Simulation summary

With hybrid DFT (HSE06), we obtain for trigonal LiAgPS3 (P-31m) a calculated direct gap Eg^dir of 2.78 eV.
With DFT (r2SCAN), we obtain for orthorhombic Mn2CoAs2 (Ibam) an average volume per atom of 16.2 Å³ per atom.
With DFT (r2SCAN), we obtain for trigonal Na3Al5O9 (P-3m1) an average volume per atom of 10.2 Å³ per atom.
With r2SCAN+U, we obtain for Ca2MnTeO6 (Fm-3m) a largest atom-resolved magnetic moment of 4.07 Bohr magnetons, a μ_0M_s of 0.00 T and an energy advantage of parallel spin alignment over the best alternative arrangement of -54 meV per magnetic atom.
Calculations on Fe5NiAs6 (C2/m) with DFT (r2SCAN) yield an energy advantage of parallel spin alignment over the best alternative arrangement of -89 meV per magnetic atom.
Calculations on tetragonal Lu3Ta2N6 (I4/mmm) with DFT (r2SCAN) yield a modulus of rigidity of 71.8 GPa and a Young's modulus of elasticity of 193 GPa.
Calculations on CaAlH5 (C2/c) with DFT-PBE yield a magnetization M of 0.00 μB/atom.
With hybrid DFT (HSE06), we obtain for cubic LiF (lithium fluoride) (Pm-3n) a magnetization M of 0.00 μB/atom.
With DFT (r2SCAN), we obtain for trigonal Li7Sc3Zr3S13 (P3m1) a mass density of 3.07 g cm⁻³, a signed distance to the hull of all other phases (positive above) of 51 meV atom⁻¹, an energy of cohesion of 4.85 eV per atom and a N(EF) of 0.20 per eV per atom.
Calculations on LuPtSn (P-62m) with DFT-PBE yield an average volume per atom of 21.3 Å³ per atom.
With r2SCAN+rVV10, we obtain for orthorhombic Cs2PdI2Cl2 (Cmce) a calculated direct gap Eg^dir of 1.52 eV.
With hybrid DFT (HSE06), we obtain for Cs2PoO3 (P321) a calculated direct gap Eg^dir of 4.63 eV.
With DFT (r2SCAN), we obtain for monoclinic LiYO2 a mass density of 4.09 g cm⁻³, a signed distance to the hull of all other phases (positive above) of 15 meV atom⁻¹ and an energy of cohesion of 6.00 eV per atom. Experimentally, LiYO2 (phase not stated) has a density of 4.12 g/cm³.
With r2SCAN+U, we obtain for rhombohedral K2Fe2Sn3O10 (R3) an average volume per atom of 13.5 Å³ per atom.
Calculations on monoclinic RbCr(C2O4)2·2H2O (C2/m) with DFT (r2SCAN) yield a calculated direct gap Eg^dir of 3.47 eV.
With DFT (r2SCAN), we obtain for rhombohedral NaPrTc2O6 (R32) (remark: 4f moments left out) a largest atom-resolved magnetic moment of 1.49 Bohr magnetons, a μ_0M_s of 0.00 T and an energy advantage of parallel spin alignment over the best alternative arrangement of -307 meV per magnetic atom.
With DFT (r2SCAN), we obtain for monoclinic Na2HfO3 (sodium hafnate) (C2/c) a magnetization M of 0.00 μB/atom.
Calculations on I-aurous bromide with hybrid DFT (HSE06) yield a calculated band gap of 2.45 eV.
With DFT (r2SCAN), we obtain for orthorhombic K2AuP (Cmcm) a calculated band gap of 1.14 eV.
Calculations on tetragonal ScMn2B2 (I4/mmm) (treated as non-magnetic) with DFT (r2SCAN) yield a mass density of 5.70 g cm⁻³, an energy of cohesion of 4.91 eV per atom and a N(EF) of 1.106 per eV per atom.
Calculations on tetragonal RbAuF2 (I4/mcm) with DFT (r2SCAN) yield a mass density of 6.60 g cm⁻³, a signed distance to the hull of all other phases (positive above) of 116 meV atom⁻¹ and an energy of cohesion of 3.30 eV per atom.
With r2SCAN+U, we obtain for orthorhombic AgNiF3 (Pmn21) an E_f of -1.81 eV per atom.
With DFT (r2SCAN), we obtain for monoclinic Sr3OsO6 (P21/c) (remark: the crystal is unstable) an exothermicity of the CO2 uptake reaction of 2.50 eV per molecule.
Calculations on monoclinic YSbO4 (P2/c) with hybrid DFT (HSE06) yield a magnetization M of 0.00 μB/atom.
Calculations on orthorhombic BaRhPd4As3 (Cmcm) with DFT-PBE yield a mass density of 8.61 g cm⁻³, a signed distance to the hull of all other phases (positive above) of -20 meV atom⁻¹, an energy of cohesion of 4.11 eV per atom and a N(EF) of 0.54 per eV per atom.
Calculations on Li5Co2F12 (P312) with r2SCAN+U yield an average volume per atom of 9.5 Å³ per atom.
Calculations on chalcopyrite CuGaSe2 (I-42d) (temperature: 300, doping: 20) with DFT (r2SCAN) yield a peak σS² along the most favorable axis relative to σS² along the least favorable axis at equal n-type doping (300 K) of 1.1, a complexity factor Nv*K* at a hole doping level of 10²⁰ cm⁻³ and T = 300 K of 2.1 and a p-type PF_best/PF_worst at 300 K and the optimal doping for the best axis of 1.1.
With DFT (r2SCAN), we obtain for cubic Cs2ReCl6 (cesium hexachlororhenate(IV)) (Fm-3m) an E_f of -1.66 eV per atom.
With hybrid DFT (HSE06), we obtain for rhombohedral MgInGaTe4 (R3m) a calculated band gap of 0.63 eV.
With DFT (r2SCAN), we obtain for monoclinic Ca3ScPd12Ge2 (P21/m) an E_f of -0.73 eV per atom.
With DD-RSH-CAM with spin-orbit coupling, we obtain for orthorhombic In2BrCl (Amm2) a calculated Eg^dir − Eg (DD-RSH-CAM) of 0.40 eV.
Calculations on TaI3Br (Cm) with r2SCAN+rVV10 yield an average volume per atom of 34.8 Å³ per atom.